DFT results

Fe₂MnNi₅ in #139 | PBEsol | ρ_calc: 8.822 g/cm3 | mean nearest-neighbor separation: 2.468 Å | unit-cell parameter a: 3.508 Å | unit-cell parameter c: 14.07 Å | mean Fe-site bond distance (CN = 12): 2.475 Å
B2 CoFe in #221, +4.5% equibiaxial strain in (110) | BEEF-vdW | orbital moment of the most magnetic element: 0.062 μB | E_strained − E_unstrained: 43.38 meV atom⁻¹ | average in-plane stress (tensile positive): 12.17 GPa
pyrite-type titanium(IV) oxide in #205 | r2SCAN | calculated smallest valence-to-conduction band gap at the same k-point: 2.125 eV [experimental value: TiO2 (anatase, I41/amd): smallest direct gap 3.5 eV]
O₃SnTi in #87 | SevenNet-0 (machine-learned potential) | formation energy: -2.38 eV atom⁻¹
Hf₂S₂Se₄V in #164, [0001] axis strained uniaxially by -1.6% | r2SCAN+D3(BJ) | average DOS within approximately ±0.2 eV of the Fermi level: 0.250 states/eV per atom | electron spin polarization in an energy window around EF: 76.24 % | maximum local spin moment: 1.439 μB | E_strained − E_unstrained: 0.722 meV atom⁻¹ | uniaxial stress (tension positive): -0.620 GPa
Ni₂PtRu₆ in #164, under 6 GPa pressure | HSE06 | calculated electronic band gap: 0.00 eV
AuMn₃Ti₂ in #194 | HSE06 | average DOS within approximately ±0.4 eV of the Fermi level: 0.486 states/eV per atom
CoGeTi in #189 | r2SCAN (remark: doubtful: it relaxed to a cell whose proportions differ from the given one's by over 8%) | average DOS within approximately ±0.2 eV of the Fermi level: 0.492 states/eV per atom | electron spin polarization in an energy window around EF: 31.64 % | polycrystalline shear modulus in the Voigt-Reuss-Hill approximation: 85.02 GPa | polycrystalline Young's modulus (Hill): 217.5 GPa | c11: 273.7 GPa | c12: 76.91 GPa
FeGa in #221 | rev-vdW-DF2 | formation energy: -0.10 eV atom⁻¹
low cristobalite (silicon(IV) oxide), strained +2.25% in shear between [001] and [100] | HSE06 | mean nearest-neighbor separation: 1.607 Å | minimum distance from Si to its nearest neighbors: 1.604 Å | maximum first-shell bond length around silicon: 1.614 Å
GeLu₂Se in #166 | HSE06 | c33: 127.0 GPa | c44: 58.37 GPa | Poisson's ratio (Hill): 0.212 | polycrystalline longitudinal sound velocity: 3.942 km/s | aggregate shear-wave velocity VS: 2.383 km/s | Debye temperature from elastic constants: 273.0 K
GeS₂Se₂Sn, two-dimensional (2D) nanosheet | r2SCAN | lowest optical phonon frequency at Γ (imaginary shown as negative): 81.43 1/cm
FeBiO4 in I41/a, at 6 GPa | SevenNet-l3i5 (machine-learned potential) (remark: doubtful: this method may have relaxed the cell to another structure than the given one) | average volume per atom: 11.5 Å^3/atom
CdCu₃HfO₆ in #160 | r2SCAN | average DOS within approximately ±0.4 eV of the Fermi level: 0.533 states/eV per atom | electron spin polarization in an energy window around EF: -66.58 % | maximum local spin moment: 0.689 μB
S₈Si₃Zr in #12 | r2SCAN+D3(BJ) | ΔE relative to the P-3m1 configuration: 0.671 meV atom⁻¹
Ag₂Al₃Zn₃ in #155 | HSEsol | average volume per atom: 15.7 Å^3/atom